A neutral Tl antisite on the Pd site (Tl_Pd) in TlPdF3 [Pm-3m, no. 221] (vs. pure elements, 40 atoms/cell) was studied in PET-MAD-S 1.6 (machine-learned potential), where its formation energy equals -1.33 eV.
AuAg4 [R-3m, no. 166] was studied in DFT-PBEsol, where its minimum optical phonon frequency ω_min at the Γ point (imaginary modes negative) equals 37.57 cm-1.